Calculated properties

According to r2SCAN+SOC, AlAgCu4 (space group F-43m) has a density of states within about 0.2 eV of the Fermi level of 0.415 states/eV per atom.

At the HISS level, Ru2Co (space group P-62m) shows a density of states within about 0.2 eV of the Fermi level of 0.696 states/eV per atom.

According to HSE06, LaNiCuGa (space group R3m) has a density of states within about 0.2 eV of the Fermi level of 0.595 states/eV per atom, a mean Fermi velocity of 4.554 10⁵ m/s, a shear modulus (Hill average) of 33.00 GPa, a Young's modulus (Hill average) of 87.15 GPa, an elastic constant C11 of 148.7 GPa and an elastic constant C12 of 71.46 GPa.

According to rev-vdW-DF2, BaPdZn2Sn (space group Imm2) (at 2 GPa) has a density of states within about 0.2 eV of the Fermi level of 0.425 states/eV per atom.

According to r2SCAN, Ta5Ru (space group C2/m) has a density of states within about 0.2 eV of the Fermi level of 0.667 states/eV per atom.

At the r2SCAN level, SrHgIn2Ge (space group I4mm) (-0.8% equibiaxial strain in (110)) (remark: doubtful) shows a density of states within about 0.2 eV of the Fermi level of 0.285 states/eV per atom.

According to HSE06, Ta4Au (space group I4/m) has a density of states within about 0.2 eV of the Fermi level of 0.684 states/eV per atom, a shear modulus (Hill average) of 60.83 GPa, a Young's modulus (Hill average) of 166.0 GPa, an elastic constant C11 of 284.0 GPa, an elastic constant C12 of 132.7 GPa and an elastic constant C13 of 185.2 GPa.

At the PBEsol+SOC level, GdCo2Ge2 (space group I4/mmm) (remark: not the ground state) shows a density of states within about 0.2 eV of the Fermi level of 0.704 states/eV per atom, a largest spin moment on one atom of 6.749 μB and a largest orbital moment on one atom, in size of 0.043 μB.